DFT results

Q: What does GGA-PBE give for a (010)-oriented surface of NbW2SiGe5 [Cm, #8] (d_slab = 9.3 Å)?
A: The work function φ is 4.27 eV.

Task: estimate the r²SCAN result for β-LiAl.
Answer: density of states within about 0.2 eV of the Fermi energy 0.134 states/eV per atom

Task: estimate the WC result for GaAlSbAs [R3m] (remark: doubtful: it includes the strain energy of another functional's geometry).
Answer: E_mix (ref. GaAlSb2 and GaAlAs2, both R3m) 18.17 meV atom⁻¹

Task: estimate the r²SCAN result for TiTaNb4N6 [P3m1, #156].
Answer: formation enthalpy -1.38 eV atom⁻¹

Task: estimate the LDA result for a neutral missing Ni atom in CoNi3Si8 [Pm-3m, #221] (relative to the pure elements, supercell of 24 atoms).
Answer: defect formation energy 2.65 eV

Task: estimate the r²SCAN result for a (100)-oriented surface of rutile SnO2 (d_slab = 4.8 Å).
Answer: electron affinity χ 6.07 eV
In the lab, SnO2 (P42/mnm) shows an electron affinity of 4.8 eV.

Q: What does HSE06@PBE give for a (110)-oriented surface of stishovite (SiO2) [P42/mnm, #136] (d_slab = 9.0 Å)?
A: The E_vac − E_VBM is 9.13 eV.
Experimentally, SiO2 (amorphous) has an ionisation energy of 9.4 eV.

Q: What does PBE+D3(BJ) give for a sheet of WMoSe4 [Pmmn] (1 layer)?
A: The formation enthalpy is -0.51 eV atom⁻¹.